{"compound": "alpha-quartz SiO2", "system": "C–C defect pair (C_O–C_O), charge -1, C1 symmetry, local vibrational mode: the 2nd highest of 2, shared by the defect's C and C, in a phonon gap", "method": "PBEsol at r²SCAN's lattice", "remark": "its lab check passed, but had no case like this", "harmonic frequency ω [cm-1]": 932}
{"compound": "2×1-reconstructed (100) face of silicon with each row consisting of identically oriented NH2–Si–Si–H dimers", "system": "band of the Si-N stretch of NH bonded to Hf and Si (one mode per cell) at the reacting site after the step N-H* + HfCl4 → N-HfCl3* + HCl, 1.2 nm² per periodic cell", "method": "r²SCAN+rVV10", "remark": "the product may have lower forms", "harmonic frequency ω [cm-1]": 835}
{"compound": "amorphous Al2O3 surface with 7.2 OH groups per nm²", "system": "band of the O-H stretch of hydrogen-bonded OH bonded to two Al (one mode per cell), 1.1 nm² per periodic cell", "method": "DFT-PBEsol", "remark": "such values missed their lab check in r2SCAN+rVV10; one small patch, and a learned potential made the glass", "harmonic frequency ω [cm-1]": 3128}
{"compound": "4H-SiC", "space_group": "P63mc", "system": "H–P defect pair (H_i–P_C), 4H polytype, charge 0, Cs symmetry, local vibrational mode: the 3rd highest of 3", "method": "HSE06 at r²SCAN's lattice", "harmonic frequency ω [cm-1]": 1337}
{"compound": "β-Si3N4", "space_group": "P63/m", "system": "vacancy–C defect pair (Va_Si–C_Si), charge -4, C1 symmetry, local vibrational mode: the highest of 2 found about its light atoms, mainly a stretch of N-C", "method": "DFT-r2SCAN", "remark": "the structure may be metastable in r2SCAN; further local modes may be missing", "harmonic frequency ω [cm-1]": 1688, "harmonic frequency with ¹³C substituted for ¹²C at the defect C atom [cm-1]": 1657, "ν̃_harm (¹⁴N → ¹⁵N at an N 1.25 Å from the defect C) [cm-1]": 1659}
{"compound": "hydroxylated (-111)-oriented monoclinic HfO2 surface with 2.3 × 10¹⁴ terminal and 2.3 × 10¹⁴ bridging OH per cm²", "system": "gain peak (mostly the bend of CH bonded to two C; the highest in wavenumber of 3 such) in the infrared difference spectrum (after less before, reacting groups only, field normal to the surface, 20 cm-1 line width) of the step OH* + aniline → NHPh* + H2O, 1.3 nm² per periodic cell", "method": "r²SCAN+rVV10", "remark": "such values missed their lab check in r2SCAN+rVV10; the product may have lower forms", "harmonic frequency ω [cm-1]": 1511}